Computed values

compound	symmetry	functional	bulk modulus [GPa]
YCuSi	P63/mmc	DFT-PBEsol	104
ordered Ba0.75Ca0.25Se	P4/mmm	hybrid DFT (HSE06)	40
NbIr2Co	P4/mmm	DFT-PBEsol	315
RbAgF6	R-3	DFT-PBEsol	15